Calculated properties

With r2SCAN, we obtain for LaRu<sub>2</sub>Zn<sub>2</sub>B (space group P4/mmm) a g(E<sub>F</sub>) of 0.44 per eV per atom.